Computed values

compound & space group & case & method & remark & result \\
\hline
short-circuited Au(111)/Hf0.5Zr0.5O2(001)/Au(111) capacitor with a polar Pca2_1 film & - & 8 cation planes thick, ordered alloy, fcc Au strained to fit the film, abrupt single-domain model, polarization counted from cubic fluorite, polarized from bottom to top, with one O moved from the film's outermost layer into the electrode at the bottom interface, one per 79 Å², neutral cell, planes counted from the interface that the polarization points away from & r2SCAN+rVV10 & not checked against measurements; an electrode reconstructed & change in band position relative to the Fermi level in cation plane 7 on introducing the defect -0.06 eV; change in band position relative to the Fermi level in cation plane 8 on introducing the defect -0.08 eV \\
cubic BN (F-43m) doped with Sn on 1.56% of the B sites (1.3×10²¹ cm⁻³) & - & periodic array of neutral dopants, at the undoped r2SCAN lattice, no spin-orbit coupling & LAK on r2SCAN geometries & the same calculation in HSE06 missed its lab check & Fermi energy referenced to the VBM 5.845 eV; optical (conductivity) effective mass of electrons 0.450 m₀; unscreened Drude plasma energy 2.02 eV \\
rutile SnO2 & P42/mnm & Mn on Sn's site, charge 0, spin 3/2, about D2h symmetry, nucleus: Mn with 6 O at 1.94 to 1.96 Å, part of the defect and with the most spin & PBEsol on HSE06 geometries & - & Voronoi atomic spin population ρ 2.771 electrons \\
TaSi2 & P6_222 & free-standing (10-11) slab, 1.13 nm thick,, 29 atomic layers, both faces Si-terminated and cut 0.67 Å above the next Si layer, 300 K, current along [11-2-3] & RPBE on rescaled r2SCAN geometries & not checked against measurements & ballistic conductance per unit width 4.04 G₀/nm; G_ballistic/A 0.275 ×10¹⁵ S/m²; (G_bal/A)/(G_bal/A)_bulk 0.739; bulk-normalized conductivity (CRTA, same τ as bulk) 0.350 \\